Computed values

crystal, case, functional, remark, 0 K dissociation energy [eV]
S⁻ + WCl4 dissociation channel of isolated WSCl4⁻, -, ωB97M-V//ωB97X-D3(BJ), "not checked against measurements; unsure, as CCSD(T) disagrees", 5.21
reaction MoO2Br2⁺(g) → MoOBr2(g) + O⁺(g), -, ωB97M-V//ωB97X-D3(BJ), not checked against measurements, 8.52
Br⁻ + CrOBr dissociation channel of isolated CrOBr2⁻, -, ωB97M-V//ωB97X-D3(BJ), not checked against measurements, 2.80
reaction SiCl2BrI⁺(g) → SiCl2I(g) + Br⁺(g), -, ωB97M-V//ωB97X-D3(BJ), not checked against measurements, 5.72
the gas-phase dissociation AlCl3(NH3)⁺ → AlCl3⁺ + NH3, -, ωB97M-V//ωB97X-D3(BJ), not checked against measurements, 2.65
gas-phase La-atom loss from the La(OH)⁺ cation to form OH⁺, -, ωB97M-V//ωB97X-D3(BJ), not checked against measurements; an atom's spin-orbit lowering may be too small, 13.03
gas-phase dissociation InCl3(thf)⁺ → InCl3⁺ + THF, thf: tetrahydrofuran, ωB97M-V//ωB97X-D3(BJ), not checked against measurements, 2.25
the gas-phase dissociation MoCl5⁻ → MoCl4⁻ + Cl, -, ωB97M-V//ωB97X-D3(BJ), not checked against measurements, 3.15
gas-phase dissociation Hf(SiMe3)(OMe)3⁺ → Hf(SiMe3)(OMe)2⁺ + OCH3, -, ωB97M-V//ωB97X-D3(BJ), not checked against measurements, 4.06
the gas-phase dissociation LaCl2(NHMe)⁺ → LaCl2 + NHMe⁺ (rearranged), -, ωB97M-V//ωB97X-D3(BJ), not checked against measurements, 1.95
gas-phase elimination of the NH2⁻ anion from ZrF(NH2)⁻ to leave ZrF, -, ωB97M-V//ωB97X-D3(BJ), not checked against measurements; a ground state's spin is unsure, 4.35
gas-phase fragmentation of the SeO2Cl⁻ anion to SeOCl⁻ and atomic oxygen, -, ωB97M-V//ωB97X-D3(BJ), not checked against measurements; a ground state's spin is unsure, 4.69
gas-phase dissociation VO(OMe)2⁺ → V(OMe)2⁺ + O, -, ωB97M-V//ωB97X-D3(BJ), "not checked against measurements; unsure, as CCSD(T) disagrees", 4.55
the gas-phase dissociation HfCl(OMe)⁺ → Hf(OMe) + Cl⁺, -, ωB97M-V//ωB97X-D3(BJ), not checked against measurements, 11.26
gas-phase fragmentation of the OsO2Cl2⁻ anion to OsOCl2⁻ and atomic oxygen, -, ωB97M-V//ωB97X-D3(BJ), not checked against measurements, 5.00
the gas-phase dissociation TiCl2(OEt)⁻ → TiCl(OEt) + Cl⁻, -, ωB97M-V//ωB97X-D3(BJ), not checked against measurements, 2.49
gas-phase dissociation AlCl3(AsH3)⁺ (in loosely held pieces) → AlCl2(AsH3)⁺ + Cl, -, ωB97M-V//ωB97X-D3(BJ), not checked against measurements; DFT may falsely share the charge between the ion's pieces, 1.75
the gas-phase dissociation MnO2F⁻ → MnO2 + F⁻, -, ωB97M-V//ωB97X-D3(BJ), "not checked against measurements; unsure, as CCSD(T) disagrees; the double hybrid and the other functionals disagree; a ground state's spin is unsure", 4.40
gas-phase dissociation CH2FCH2F⁻ (in loosely held pieces) → CH2FCHF⁻ (as loosely held pieces) + H, "parent molecule: 1,2-difluoroethane", ωB97M-V//ωB97X-D3(BJ), not checked against measurements; the ion is at best metastable; a dipole-bound anion wouldn't show in this basis, 1.34
gas-phase dissociation Ir(Me-amd)(C2H4)⁺ → Ir(C2H4)⁺ + Me-amd, "Me-amd: N,N'-dimethylacetamidinato", ωB97M-V//ωB97X-D3(BJ), not checked against measurements, 4.83
gas-phase dissociation InMe2(nPr)⁻ → InMe(nPr) + CH3⁻, -, ωB97M-V//ωB97X-D3(BJ), not checked against measurements, 2.93
removal of one neutral CO fragment from the free RuH(CO)2⁻ ion to leave RuH(CO)⁻, -, ωB97M-V//ωB97X-D3(BJ), "not checked against measurements; unsure, as CCSD(T) disagrees; a ground state's spin is unsure", 2.05
gas-phase dissociation ZrF4(NHMe2)⁻ → ZrF3(NHMe2)⁻ + F, -, ωB97M-V//ωB97X-D3(BJ), not checked against measurements; the ion is at best metastable; a dipole-bound anion wouldn't show in this basis, 6.29
the gas-phase dissociation GaCl2(SMe)⁺ → GaCl2⁺ + SMe, -, ωB97M-V//ωB97X-D3(BJ), not checked against measurements, 1.98